ωB97X-D3(BJ) gives gas-phase ligand exchange between BBr(CH3)2 and Al(CH3)3 to form B(CH3)3 and Al(CH3)2Br a B–Br bond distance (reacting bond, first reactant) of 1.94 Å, a MBO of the reacting B–Br bond in reactant 1 of 1.27, a first reactant's Hirshfeld charge on boron of 0.18 e, a bond distance d(Al–C) (reactant 2, reacting bond) of 1.96 Å, a Mayer bond order in reactant 2 of the Al–C bond involved in the reaction of 1.05 and a Hirshfeld partial charge on the Al atom of the second reactant of 0.59 e.
ωB97X-D3(BJ) predicts that the abstraction saddle point of the gas-phase reaction BBr3 + GeH3 → BBr2 + GeH3Br (doublet path) has a breaking boron–bromine bond distance of 2.39 Å, a Mayer bond order (MBO) of the B–Br bond being broken of 0.49, a length of the forming Ge–Br bond of 2.36 Å and a Ge–Br Mayer bond order (forming bond) of 0.81.